Simulation summary

At the LAK on r2SCAN geometries level, a Zn atom (neighbours O at 1.96, 1.98, 1.99 and 2.05 Å; nearest metal Zn at 2.86 Å; 3.84 Å from the defect) at interstitial H (charge 0; as H on metal; nearest metals Zn at 1.9 Å, Zn at 2.2 Å, Zn at 2.7 Å, Zn at 2.7 Å and Zn at 2.9 Å) in amorphous In-Zn oxide (In:Zn = 1:3) (remark: a learned potential made the glass; the isotropic part lacks core polarization; this form is never the stable one in HSE06) shows an isotropic ⁶⁷Zn hyperfine coupling constant of -0.6 MHz, a smallest-magnitude ⁶⁷Zn A-tensor principal component of -1.7 MHz, an intermediate-magnitude principal value of the ⁶⁷Zn hyperfine tensor of 2.0 MHz and a ⁶⁷Zn HFC tensor principal value of greatest magnitude of -2.2 MHz.
At the HSE06 on r2SCAN geometries level, a Zn atom (neighbours O at 1.95, 1.95 and 1.98 Å; nearest metal Zn at 2.65 Å; 1.37 Å from the defect) with the most spin in its sphere at an O vacancy (charge +1; the missing O was bonded to 1 Ga and 3 Zn; nearest metals Zn at 1.4 Å, Zn at 2.1 Å, Zn at 2.2 Å, Ga at 2.3 Å and Zn at 3.4 Å) in amorphous Ga-Zn oxide (Ga:Zn = 1:5) (remark: not checked against measurements; a learned potential made the glass; the isotropic part lacks core polarization; this form is never the stable one in HSE06) shows an isotropic ⁶⁷Zn hyperfine coupling constant of 320 MHz, a smallest-magnitude ⁶⁷Zn A-tensor principal component of 306 MHz, an intermediate-magnitude principal value of the ⁶⁷Zn hyperfine tensor of 309 MHz and a ⁶⁷Zn HFC tensor principal value of greatest magnitude of 345 MHz.
At the DFT (r2SCAN) level, a Zn atom (neighbours O at 1.97, 2.02, 2.04 and 2.09 Å; H at 1.74 Å; nearest metal In at 2.99 Å; 1.74 Å from the defect) at interstitial H (charge 0; as H on metal; nearest metals Zn at 1.7 Å, Zn at 2.3 Å, Zn at 2.9 Å, Ga at 3.1 Å and In at 3.4 Å) in InGaZnO₄ in a low-density amorphous state at 5.24 g/cm³ (remark: a learned potential made the glass; the isotropic part lacks core polarization; this form is never the stable one in HSE06) shows an isotropic ⁶⁷Zn hyperfine coupling constant of -4.3 MHz, a smallest-magnitude ⁶⁷Zn A-tensor principal component of -9.1 MHz, an intermediate-magnitude principal value of the ⁶⁷Zn hyperfine tensor of 17.0 MHz and a ⁶⁷Zn HFC tensor principal value of greatest magnitude of -20.8 MHz.
According to DFT (r2SCAN), a Zn atom (neighbours O at 1.85, 1.86 and 1.98 Å; nearest metal Zn at 2.73 Å; 2.29 Å from the defect) at an O vacancy (charge +1; the missing O was bonded to 1 Ga and 2 Zn; nearest metals Zn at 1.7 Å, Ga at 1.7 Å, Zn at 2.3 Å, Zn at 2.6 Å and Ga at 3.3 Å) in amorphous In-Ga-Zn oxide (In:Ga:Zn = 1:3:6) (remark: not checked against measurements; a learned potential made the glass; the isotropic part lacks core polarization; this form is never the stable one in HSE06) has an isotropic ⁶⁷Zn hyperfine coupling constant of -7.4 MHz, a smallest-magnitude ⁶⁷Zn A-tensor principal component of -6.5 MHz, an intermediate-magnitude principal value of the ⁶⁷Zn hyperfine tensor of -6.9 MHz and a ⁶⁷Zn HFC tensor principal value of greatest magnitude of -8.7 MHz.
According to DFT (r2SCAN), a Zn atom (neighbours O at 1.89, 1.99, 2.02 and 2.04 Å; nearest metal In at 3.03 Å; 5.02 Å from the defect) at an O vacancy holding one H (charge 0; as H on metal; the missing O was bonded to 2 In and 2 Zn; nearest metals Zn at 1.9 Å, In at 2.0 Å, Zn at 2.0 Å, In at 2.5 Å and In at 3.5 Å) in amorphous 2:1:3 indium-gallium-zinc oxide (remark: not checked against measurements; a learned potential made the glass; it may ionize in a larger cell; the isotropic part lacks core polarization; this form is never the stable one in HSE06) has an isotropic ⁶⁷Zn hyperfine coupling constant of 29.1 MHz, a smallest-magnitude ⁶⁷Zn A-tensor principal component of 28.1 MHz, an intermediate-magnitude principal value of the ⁶⁷Zn hyperfine tensor of 28.2 MHz and a ⁶⁷Zn HFC tensor principal value of greatest magnitude of 30.8 MHz.
According to LAK on r2SCAN geometries, a Zn atom (neighbours O at 1.91, 1.98, 1.99 and 2.00 Å; nearest metal In at 2.99 Å; 2.2 Å from the defect) at an O vacancy (charge +1; the missing O was bonded to 2 Ga and 1 Zn; nearest metals Ga at 1.8 Å, Ga at 1.9 Å, Zn at 2.2 Å, Zn at 3.6 Å and Zn at 3.7 Å) in amorphous In-Ga-Zn oxide (In:Ga:Zn = 1:4:1) (remark: not checked against measurements; a learned potential made the glass; the isotropic part lacks core polarization; this form is never the stable one in HSE06) has an isotropic ⁶⁷Zn hyperfine coupling constant of -8.7 MHz, a smallest-magnitude ⁶⁷Zn A-tensor principal component of -7.5 MHz, an intermediate-magnitude principal value of the ⁶⁷Zn hyperfine tensor of -7.8 MHz and a ⁶⁷Zn HFC tensor principal value of greatest magnitude of -10.8 MHz.
According to LAK on r2SCAN geometries, the metal with the most spin at an O vacancy (charge +1) in a-Ga-Zn-O (cation ratio Ga:Zn = 1:1) (remark: not checked against measurements; a learned potential made the glass; the isotropic part lacks core polarization; such forms are almost never the stable ones; some sites may ionize in a larger cell) has an isotropic ⁶⁷Zn hyperfine coupling (mean over 9 sites where that is Zn) of 355 MHz, an isotropic ⁶⁷Zn hyperfine coupling (lowest of 9 sites where that is Zn) of 128 MHz, an isotropic ⁶⁷Zn hyperfine coupling (highest of 9 sites where that is Zn) of 630 MHz and a scatter (1σ) of the isotropic ⁶⁷Zn hyperfine coupling (over 9 sites where that is Zn) of 138 MHz.
At the LAK on r2SCAN geometries level, a Zn atom (neighbours O at 1.86, 1.93 and 1.94 Å; nearest metal Ga at 2.84 Å; 2.45 Å from the defect) at an O vacancy (charge +1; the missing O was bonded to 4 Zn; nearest metals Zn at 1.8 Å, Zn at 2.4 Å, Zn at 2.5 Å, Zn at 2.5 Å and Ga at 3.2 Å) in amorphous Ga-Zn oxide (Ga:Zn = 1:2) (remark: not checked against measurements; a learned potential made the glass; the isotropic part lacks core polarization; this form is never the stable one in HSE06) shows an isotropic ⁶⁷Zn hyperfine coupling constant of 17.8 MHz, a smallest-magnitude ⁶⁷Zn A-tensor principal component of 15.2 MHz, an intermediate-magnitude principal value of the ⁶⁷Zn hyperfine tensor of 16.0 MHz and a ⁶⁷Zn HFC tensor principal value of greatest magnitude of 22.1 MHz.
According to LAK on r2SCAN geometries, a Zn atom (neighbours O at 1.90, 1.96 and 1.99 Å; nearest metal Zn at 2.79 Å; 1.69 Å from the defect) at an O vacancy (charge +1; the missing O was bonded to 1 In and 3 Zn; nearest metals Zn at 1.7 Å, In at 1.8 Å, Zn at 2.2 Å, Zn at 2.7 Å and In at 3.2 Å) in a-In-Zn-O (cation ratio In:Zn = 1:2) (remark: not checked against measurements; a learned potential made the glass; it may ionize in a larger cell; the isotropic part lacks core polarization; this form is never the stable one in HSE06) has an isotropic ⁶⁷Zn hyperfine coupling constant of 207 MHz, a smallest-magnitude ⁶⁷Zn A-tensor principal component of 196 MHz, an intermediate-magnitude principal value of the ⁶⁷Zn hyperfine tensor of 199 MHz and a ⁶⁷Zn HFC tensor principal value of greatest magnitude of 225 MHz.
At the LAK on r2SCAN geometries level, a Zn atom (neighbours O at 1.91, 1.93 and 1.98 Å; H at 1.80 Å; nearest metal Zn at 2.67 Å; 1.8 Å from the defect) at interstitial H (charge 0; as H on metal; nearest metals Zn at 1.8 Å, Zn at 1.8 Å, Ga at 2.5 Å, Zn at 2.9 Å and Zn at 3.0 Å) in amorphous 1:1:2 indium-gallium-zinc oxide (remark: a learned potential made the glass; the structure isn't a minimum in HSE06; the isotropic part lacks core polarization; this form is never the stable one in HSE06) shows an isotropic ⁶⁷Zn hyperfine coupling constant of -40.2 MHz, a smallest-magnitude ⁶⁷Zn A-tensor principal component of -25.0 MHz, an intermediate-magnitude principal value of the ⁶⁷Zn hyperfine tensor of -41.0 MHz and a ⁶⁷Zn HFC tensor principal value of greatest magnitude of -54.5 MHz.
At the LAK on r2SCAN geometries level, a Zn atom (neighbours O at 1.95, 1.97 and 2.01 Å; nearest metal Zn at 3.08 Å; 1.95 Å from the defect) with the most spin in its sphere at an O vacancy (charge +1; the missing O was bonded to 3 Zn; nearest metals Zn at 1.9 Å, Zn at 1.9 Å, Zn at 2.5 Å, Zn at 3.0 Å and Zn at 3.0 Å) in amorphous In-Ga-Zn oxide (In:Ga:Zn = 1:1:4) (remark: not checked against measurements; a learned potential made the glass; it may ionize in a larger cell; the isotropic part lacks core polarization; this form is never the stable one in HSE06) shows an isotropic ⁶⁷Zn hyperfine coupling constant of 274 MHz, a smallest-magnitude ⁶⁷Zn A-tensor principal component of 264 MHz, an intermediate-magnitude principal value of the ⁶⁷Zn hyperfine tensor of 266 MHz and a ⁶⁷Zn HFC tensor principal value of greatest magnitude of 291 MHz.
According to HSE06 on r2SCAN geometries, a Zn atom (neighbours O at 1.92, 2.02, 2.05 and 2.43 Å; H at 1.70 Å; nearest metal Ga at 3.13 Å; 1.7 Å from the defect) at interstitial H (charge 0; as H on metal; nearest metals Zn at 1.7 Å, Ga at 2.5 Å, Ga at 2.8 Å, Ga at 2.9 Å and In at 2.9 Å) in amorphous 1:2:1 indium-gallium-zinc oxide (remark: a learned potential made the glass; the isotropic part lacks core polarization; this form is never the stable one in HSE06) has an isotropic ⁶⁷Zn hyperfine coupling constant of 34.7 MHz, a smallest-magnitude ⁶⁷Zn A-tensor principal component of 22.4 MHz, an intermediate-magnitude principal value of the ⁶⁷Zn hyperfine tensor of 22.7 MHz and a ⁶⁷Zn HFC tensor principal value of greatest magnitude of 59.1 MHz.